DFT results

- triclinic tetrathiafulvalene (C6H4S4), at 1 GPa: MGGAC hole effective mass (harmonic mean over directions) 2.107 m_e
- LaNiIn (P-62m): PBEsol DOS within ~0.2 eV of EF 0.783 states/eV per atom